Compound & Theory & Remark & E$_a$ relative to separately adsorbed reactants [eV] \\
\hline
the reaction CCC(CH3)CO* + O* → CCC(CH2)CO* + OH* on Ru(10-15) & r2SCAN+rVV10//rev-vdW-DF2 & the same calculation in rev-vdW-DF2 missed its lab check & 1.42 \\